[r²SCAN+U] MgTi2O5 (C2/c): ρ = 3.93 g/cm3, ΔE vs. competing phases = 22 meV atom⁻¹; vs experiment: MgTi2O5 (Cmcm): density = 3.58 g/cm³
[r²SCAN+rVV10] Bi3InS6 (R3m): ρ = 6.16 g/cm3, ΔE vs. competing phases = 42 meV atom⁻¹, cohesive energy (E_coh) = 3.35 eV atom⁻¹
[r2SCAN] Mg3Pd20P6 (Fm-3m): ρ = 9.13 g/cm3, ΔE vs. competing phases = -22 meV atom⁻¹, cohesive energy (E_coh) = 4.31 eV atom⁻¹, electronic density of states at the Fermi level N(EF) = 0.32 per eV per atom
[HSE06] PbHfS3 (Pnma): theoretical band gap = 2.01 eV
[r2SCAN] Y2MgBe2Si2O10 (P2_1/c): V/N = 10.2 Å³/atom
[r2SCAN] Hf12Zn12N4Cl (R3m), non-spin-polarized: V/N = 15.3 Å³/atom
[r²SCAN+rVV10] dolomite-type MgCd(CO3)2 (R-3): K0 = 117 GPa
[r²SCAN+rVV10] Mg2HgTe3 (Cmc2_1), (100) surface: semilocal ionization energy = 5.80 eV, electron affinity (semilocal DFT) = 3.95 eV
[r2SCAN] GeO2 (germanium dioxide) (P-31m): ρ = 6.34 g/cm3, ΔE vs. competing phases = 125 meV atom⁻¹, cohesive energy (E_coh) = 4.88 eV atom⁻¹; vs experiment: GeO2 (phase not stated): cohesive energy = 5.01 eV per atom (heats of formation); GeO2 (rutile, P42/mnm): density = 6.277 g/cm³
[r2SCAN] TiTa2Mo (Immm): modulus of elasticity in shear = 73 GPa, Young's modulus = 194 GPa
[PBEsol] CsCl-type LiPd (Pm-3m), (210) surface: γ_surf = 1.27 J m⁻²
[B3LYP] Cu7MgP8N16 (I-4), non-spin-polarized: ΔHf = -0.13 eV atom⁻¹
[r²SCAN+D4] ZrS5 (Cmcm): net magnetization = 0.00 μB per atom
[r²SCAN+rVV10] anti-ThCr2Si2-type Ce2BiO2 (I4/mmm), (001) surface: vacuum work function = 5.20 eV
[r2SCAN] CdZn4Te5 (P3m1), (11-21) surface: γ_surf = 0.29 J m⁻²
[r²SCAN+U] Sr15BeCo8Nb8O48 (P1), (11-1) surface, non-spin-polarized (remark: may be polar): γ_surf = 1.29 J m⁻²
[r2SCAN] Nb2Mo2AlC3 (P6_3mc): ΔHf = -0.40 eV atom⁻¹
[r2SCAN] Sn5Se7 (P2_1/m), (001) surface: ionization energy = 5.44 eV
[r²SCAN with spin-orbit coupling] Ag40BiSb7S32 (Cm): VBM spin splitting (r2SCAN) = 39 meV, conduction-band-edge spin splitting calculated with r²SCAN = 0.000 meV, linear-in-k spin-splitting parameter of the conduction band edge from r²SCAN = 0.14 eV Å, relative weight of the Rashba component in the r2SCAN conduction-band-edge spin texture = 79 %, fraction of the CBM spin texture along a single axis (r2SCAN) = 89 %
[r²SCAN+U+rVV10] NiUO4 (Imma), (001) surface: electron affinity (semilocal DFT) = 5.18 eV, semilocal ionization energy = 6.95 eV
[r2SCAN] AcMg4Pd2 (P42/mnm): modulus of elasticity in shear = 25 GPa, Young's modulus = 66 GPa
[r2SCAN] LaAl12 (I4/mmm), (211) surface: γ_surf = 0.96 J m⁻²
[HSE06] CsPr(CO3)2 (C2/c) (remark: 4f levels left out): theoretical Eg^dir = 6.00 eV
[r2SCAN] Lu7Bi8RhO32 (C2), (21-1) surface (remark: may be polar): γ_surf = 0.98 J m⁻²
[r2SCAN] 3R-LaCuO2: ΔHf = -2.50 eV atom⁻¹
[r2SCAN] Pt6InSn (Fm-3m): ΔHf = -0.42 eV atom⁻¹
[RPBE] Mo5Mn6Si8 (Pnma), (100) surface: H adsorption energy (RPBE) = -0.67 eV
[r2SCAN] La3GaN (Pm-3m): K0 = 70 GPa
[r²SCAN+U] Ba3Ti4O9 (C2): modulus of elasticity in shear = 61 GPa, Young's modulus = 158 GPa
[r²SCAN+rVV10] Cu2CrSe4 (P-42m): ΔHf = -0.29 eV atom⁻¹
[r2SCAN] Y2NpRu3 (P63/mmc): highest magnetic moment on any atom = 2.10 μB, μ0M = 0.00 T, spin polarization ratio at the Fermi energy (absolute value) = 0.00 %, energy advantage of parallel spin alignment over the best alternative arrangement = -10 meV per magnetic atom
[r2SCAN] NaPt4Ga2 (P42/mnm), neutral Ga vacancy, Ga-rich: defect formation enthalpy ΔHf = 2.89 eV